DFT results

With HSE06 (relaxed in HSE06), we obtain for interstitial Cl in amorphous In-Zn oxide (In:Zn = 1:5) (at a site where it rests at charge -1 as a chloride ion, with Cl bonded to Zn at 2.38 Å, Zn at 2.44 Å, Zn at 2.66 Å, Fermi level at the conduction band minimum, against ½Cl2) (remark: a learned potential made the glass; not checked against measurements; one site in one model; includes a lasting rearrangement of the glass) a formation energy in charge state -1 of -0.50 eV.
Calculations on F-doped amorphous In-Zn-O (one F_O, In:Zn = 1:3) (at an O site originally bonded to Zn at 1.95 Å, Zn at 2.00 Å, Zn at 2.03 Å, In at 2.05 Å, Fermi level at the conduction band minimum, against ½F2 and ½O2) with HISS (remark: a learned potential made the glass; not checked against measurements; one site in one model; includes a lasting rearrangement of the glass) yield a formation energy in charge state -1 of 1.69 eV.
With HSE, we obtain for O_i in a melt-quenched a-InGaZnO4 model, dT/dt = -3 K/ps during the quench (at a site where it rests at charge 0 as a peroxide ion, with O bonded to Ga at 1.98 Å, In at 2.13 Å, and O bonded to Zn at 2.01 Å, In at 2.23 Å, Fermi level at the conduction band minimum, against ½O2) (remark: a learned potential made the glass; not checked against measurements, and a related check on crystals missed; a single hole may be bound too weakly; one site in one model) a formation energy in charge state -1 of 0.47 eV.
With r²SCAN, we obtain for N-doped amorphous Ga-Zn-O (one N_O, Ga:Zn = 1:1) (at an O site originally bonded to Ga at 1.84 Å, Ga at 1.89 Å, Zn at 1.91 Å, Fermi level at the conduction band minimum, against ½N2 and ½O2) (remark: a learned potential made the glass; not checked against measurements, and a related check on crystals missed; a single hole may be bound too weakly; one site in one model) a formation energy in charge state 0 of 4.16 eV.